Calculated properties

Formula & Space group & Functional & Density of states within about 0.2 eV of the Fermi level [states/eV per atom] \\
\hline
WRh$_4$Al$_3$ & No. 123 & HSE12+SOC & 0.138 \\
VMoN & No. 157 & HSE06 & 0.534 \\